At the r2SCAN level, Ca1 Hf1 La1 O6 Sc1 (space group Pc, No. 7) shows a theoretical density of 6.33 g/cm³, an E_compound − E_competing phases of 10 meV/atom and an atomisation energy per atom of 7.08 eV atom⁻¹. According to r2SCAN, MgRhTl intermetallic (space group Pmma, No. 51) has a theoretical density of 8.92 g/cm³, an atomisation energy per atom of 3.30 eV atom⁻¹ and an electronic DOS g(E_F) of 0.543 per eV per atom. According to r2SCAN, Nd3Ge2Si4N11 (space group P4bm) has a theoretical density of 5.42 g/cm³ and an E_compound − E_competing phases of 17 meV/atom. According to r2SCANh, Cs₂Au intermetallic (space group P4₂/mnm, No. 136) has a theoretical density of 3.85 g/cm³ and an E_compound − E_competing phases of 35 meV/atom. At the r2SCAN+rVV10 level, MgHg₃S₄ (magnesium mercury sulfide) (space group P4̄3m, No. 215) shows a theoretical density of 6.32 g/cm³, an E_compound − E_competing phases of 54 meV/atom and an atomisation energy per atom of 2.60 eV atom⁻¹. According to r2SCAN+rVV10, Sr₂C₃ (strontium carbide) (space group C2/m, No. 12) has a theoretical density of 4.08 g/cm³, an E_compound − E_competing phases of -68 meV/atom and an atomisation energy per atom of 5.60 eV atom⁻¹. According to r2SCAN+rVV10, In16Ga3Sb25 (space group P3m1) (no spin) has a theoretical density of 5.79 g/cm³, an atomisation energy per atom of 2.90 eV atom⁻¹ and an electronic DOS g(E_F) of 0.053 per eV per atom. At the r2SCAN level, BaBe₂O₃ (barium beryllium oxide) (space group Cmcm, No. 63) shows a theoretical density of 4.13 g/cm³, an E_compound − E_competing phases of 101 meV/atom and an atomisation energy per atom of 5.85 eV atom⁻¹. According to r2SCAN, Ti₁₆N₁₉ (titanium nitride) (space group Fmmm, No. 69) has a theoretical density of 4.55 g/cm³, an E_compound − E_competing phases of 51 meV/atom, an atomisation energy per atom of 6.51 eV atom⁻¹ and an electronic DOS g(E_F) of 0.23 per eV per atom. At the r2SCANh level, In₂Ga₁₃RhO₂₄ (indium gallium rhodium oxide) (space group P1, No. 1) shows a theoretical density of 6.28 g/cm³. According to r2SCAN, CrTi₄N₅ (chromium titanium nitride) (space group I4/mmm, No. 139) has a theoretical density of 5.55 g/cm³, an E_compound − E_competing phases of 16 meV/atom, an atomisation energy per atom of 6.33 eV atom⁻¹ and an electronic DOS g(E_F) of 0.35 per eV per atom. At the r2SCAN level, DyRuSi₂ (dysprosium ruthenium silicide) (space group Pbcm, No. 57) shows a theoretical density of 7.57 g/cm³, an E_compound − E_competing phases of 7 meV/atom and an electronic DOS g(E_F) of 0.47 per eV per atom. According to r2SCAN, germanium arsenide (space group P6₃/m, No. 176) has a theoretical density of 3.20 g/cm³, an E_compound − E_competing phases of 20 meV/atom and an atomisation energy per atom of 3.42 eV atom⁻¹. Measurements on GeAs (tetragonal high-pressure phase (distorted NaCl), quenched, I4mm) find a density of 6.1 g/cm³ (X-ray density). At the r2SCAN+rVV10 level, KTmZrSe4 (space group P2/c) shows a theoretical density of 4.88 g/cm³ and an E_compound − E_competing phases of 10 meV/atom. According to r2SCAN, La6NpTa17O54 (space group P-1) has a theoretical density of 8.02 g/cm³, an E_compound − E_competing phases of 7 meV/atom and an atomisation energy per atom of 7.38 eV atom⁻¹. At the r2SCAN level, V₁₃S₂₄ (vanadium sulfide) (space group C2/m, No. 12) shows a theoretical density of 2.79 g/cm³, an E_compound − E_competing phases of 47 meV/atom, an atomisation energy per atom of 4.61 eV atom⁻¹ and an electronic DOS g(E_F) of 0.22 per eV per atom.